DFT results

[r²SCAN+rVV10] W(110) with 8.0 F per nm² on its terrace, etch step *WOF + *F → WOF2(g) (the W is an adatom, and takes F from the terrace), 1.13 nm² cell (remark: a structure isn't fully relaxed; its electronic state is in doubt; other bonds change too; the open-shell product is less sure): zero-point correction to the reaction energy (to the separated products) = -0.03 eV
[r²SCAN+rVV10] polar orthorhombic (Pca21) ZrO2 with Te on 3.12% of the cation sites, stress-free, one quasi-random Zr31TeO64 cell, lowest unconstrained path found for polarization reversal in 32 formula units: volume per cation site (at the transition state) = 34.09 Å³, computed band gap (at the transition state) = 3.71 eV
[r²SCAN+rVV10] α-cristobalite SiO2(101) with 4.9 single silanols per nm², band of the O-H stretch of hydrogen-bonded OH bonded to Si (the lower in wavenumber of 2 such; one mode per cell) at the reacting site after the step O-H* + Hf(OMe)4 → O-Hf(OMe)3* + MeOH, 1.6 nm² cell (remark: not checked against measurements; the product may have lower forms): infrared intensity (per cell, field normal to the surface) = 150 km/mol
[BEEF-vdW on rev-vdW-DF2 geometries] bare monoclinic HfO2(001) substrate, ordered monolayer of the thiol C2H6S (R-SH → RS* + H*, R = ethyl, H* on a surface anion), grafting density 3.79 molecules/nm², 1 per simulation cell (remark: this kind of calculation missed its lab check; such changes were mostly too negative): change in work function on coating (the step in the vacuum level, with no band bending) = -1.14 eV
[r²SCAN on r²SCAN+rVV10 geometries] phosphosilicate glass with one P to eight Si (modelled as Si32P4O74), reaction Si-O + H2 → Si-H + H-O of one molecule with one Si-O bond, at one 1.62 Å bond picked as typical, with the attacked Si bonded to 4 O, and the leaving O to 2 Si at an angle of 148° to the bond (remark: the same calculation in r2SCAN+rVV10 missed its lab check on reaction energies; the glass is a bond-switching model): reaction energy (from the free gas and the empty glass, negative if favourable) = 1.55 eV
[DFT-r2SCAN] GaN (wurtzite), Zn content 16.7% and Sn content 16.7% of cation sites, zero stress, single Ga32Zn8Sn8N48 SQS, monodomain state (remark: not checked against measurements): elastic constant C11 = 312 GPa, elastic constant C12 = 124 GPa, elastic constant C13 = 93 GPa, elastic constant C33 = 338 GPa, elastic constant C44 = 81 GPa
[transition-state theory on HSE06-D3(BJ) on r²SCAN+rVV10 geometries] single chlorine atom on a suspended graphene membrane with one six-membered ring removed and the 6 pore-rim atoms replaced by nitrogen (remark: not checked against measurements; rough, by a factor of ten or more; no tunnelling): log10 of the rate of crossing the barrier through the sheet in s⁻¹ (from where it lands, 25 °C) = 1.9, log10 of the rate of crossing the barrier through the sheet in s⁻¹ (from where it lands, 400 °C) = 7.5
[r²SCAN+rVV10//rev-vdW-DF2] SiClI3 adsorbate on TaSi2(10-12), Si-terminated (remark: the same calculation in rev-vdW-DF2 missed its lab check on binding energies): harmonic free energy of adsorption at 10 Pa (200 °C) = 0.65 eV, harmonic free energy of adsorption at 10 Pa (300 °C) = 0.92 eV, harmonic free energy of adsorption at 10 Pa (400 °C) = 1.18 eV
[HSE06 on r²SCAN geometries] amorphous In-Ga-Zn-O (In:Ga:Zn = 1:3:2), O atom (bonded to 1 Ga and 2 Zn at 1.92 to 2.06 Å), no defects, quench #7 (remark: such values missed their lab check; a learned potential made the glass): quadrupole coupling C_Q of ¹⁷O = 3.68 MHz
[r²SCAN+rVV10] substrate-free ZrO2 film with a thickness of 4 cation layers, cut parallel to the (100) plane of the polar Pca21 crystal, top and bottom surfaces each losing 2 O per 26 Å² cell and gaining 2 F per O lost, polar direction c (remark: not checked against measurements): mean bond length in cation layer 1 (counted from the surface, mean of both faces) = 2.095 Å, mean bond length in cation layer 2 (counted from the surface, mean of both faces) = 2.152 Å
[LAK on r²SCAN geometries] amorphous Ga-Zn-O with Ga:Zn = 1:2, O atom (bonded to 2 Ga and 1 Zn; 3.05 Å from the defect) at an O vacancy (charge 0; the missing O was bonded to 1 Ga and 3 Zn; nearest metals Zn at 1.5 Å, Ga at 1.7 Å, Zn at 2.0 Å, Zn at 3.1 Å and Zn at 3.2 Å) (remark: such values missed their lab check; a learned potential made the glass): quadrupole coupling C_Q of ¹⁷O = 3.59 MHz
[r²SCAN+rVV10] gaseous niobium pentafluoride (NbF5), Nb atom (bonded to 5 F), single molecule in vacuum: shortest bond length Nb-F = 1.84 Å, longest bond length Nb-F = 1.87 Å
[RPBE//rev-vdW-DF2] reaction Ti(CH3)Cp2* → Ti(CH3)(Cp)* + (Cp)* on Si-terminated C54-TiSi2(111) (remark: this method puts whole depositions too far uphill; the surface itself rearranges): reaction energy (each species adsorbed separately) = 0.46 eV
[r²SCAN-D4//ωB97X-D3(BJ)] dissociative electron ionisation of an isolated SiHCl2I molecule giving neutral SiCl2I, H⁺ and 2 outgoing electrons (remark: not checked against measurements): thermochemical threshold energy at 0 K = 17.15 eV
[r²SCAN-D4//ωB97X-D3(BJ)] gas-phase dissociative electron attachment e⁻ + TiCpBr3 → TiBr3 + Cp⁻ (remark: not checked against measurements): thermochemical threshold energy at 0 K = 1.54 eV
[rev-vdW-DF2 with HSE06 band edges] InAl7N8 (space group Cm), Zr substituting for In, atomically ordered alloy, each species in equilibrium with its pure elemental phase (remark: not checked against measurements): formation energy with Fermi level in mid gap = -3.13 eV, most stable charge with Fermi level in mid gap = 1 e